NaMnCl3 (sodium manganese trichloride) [R-3, no. 148] was studied in Boltzmann equation in r2SCAN+U (remark: without scattering by spins), where its ratio of the lattice thermal conductivity in r2SCAN+U at 300 K in the best direction to that in the worst equals 1.28, its lattice thermal conductivity in r2SCAN+U at 300 K in the worst direction equals 1.14 W/(m K) and its mean lattice thermal conductivity at 300 K by the Boltzmann equation in r2SCAN+U equals 1.35 W/(m K).
Within Meep, on r2SCAN, RhNi3Pr2 [R-3m, no. 166] is found to have a contrast of the mask's dense lines of 92.6 % and a mask's difference in best focus between two pitches of 14.0 nm.
Within HSEsol, InO [I4/mmm] is found to have a computed band gap of 1.74 eV.
Within r²SCAN, Ni4La2LiGe3 [P4mm, no. 99] (remark: the magnetic order is undecided) is found to have a largest atomic moment of 0.47 μB, a magnetisation of 0.05 T, a size of the spin polarisation at Fermi level of 16 % and a lead of parallel spins over the best other order of -1 meV per magnetic atom.
Within r2SCAN, on the structure from r2SCAN, zinc-blende GaAs [F-43m] is found to have an electronic permittivity in r2SCAN of 11.67. As measured, it has an electronic permittivity of 10.86 (zincblende, 300 K).
Within r2SCAN+DMFT at 600 K with J = 0.3 eV and a fixed double counting, paramagnetic, with an assumed rate for phonons, L12 FeNi3 [Pm-3m] (j: 0.3, double counting: fixed, bands: r2scan, kelvin: 600) (remark: with mostly assumed scattering) is found to have a paramagnet's resistivity at 600 K by DMFT of 29 μΩ cm.
Within r²SCAN, SrZr3N4 [R-3m] is found to have a formation energy of -1.76 eV per atom.
Within r²SCAN, Pd6Co7 [R-3m, no. 166] is found to have a bulk modulus of 194 GPa.
Within an optimally tuned hybrid (PBE-based, with a spin-orbit correction), Al2GeTe [I-42d] is found to have a computed excess of the least direct gap over the band gap, by the optimally tuned hybrid of 0.00 eV.
Within r²SCAN, In2Ag3 [P-3m1, no. 164] is found to have a density of 8.69 g/cm³, an energy above competing phases of 21 meV/atom, a cohesive energy of 2.71 eV/atom and a states at Fermi level of 0.25 per eV per atom.
a (1 1 1)-oriented Ba6Sb3O surface [Cmc2_1, no. 36] was studied in r2SCAN+rVV10, where its surface energy equals 0.44 J/m².
Y3Cu3Sb4 [I-43d] was studied in r²SCAN, where its static dielectric constant equals 30.6.